First-principles data

SiO2-covered Si(001) (model #2), O vacancy with added H (charge 0; spin moment 1 μB; 1.1 Å into the Si from the interface; nearest its centre are Si at 1.6 Å, H at 1.6 Å and Si at 1.7 Å) in a stack
functional: PBEsol on HSE06 geometries
remark: atoms' shifts narrowly missed their lab check; one small model of the interface; the passivant doesn't stay bonded at the defect
defect-induced initial-state O 1s core-level shift for one atom 3.0 Å from the defect center: -0.26 eV
defect-induced ΔE_B(O 1s) (initial state, averaged over 2 atoms 3.2 Å from the defect center): 0.01 eV
defect-induced initial-state Si 2p core-level shift for one atom 3.3 Å from the defect center: 0.11 eV
defect-induced initial-state Si 2p core-level shift for one atom 3.5 Å from the defect center: -0.03 eV
defect-induced initial-state Si 2p core-level shift for one atom 4.0 Å from the defect center: -0.02 eV
defect-induced initial-state Si 2p core-level shift for one atom 4.3 Å from the defect center: 0.18 eV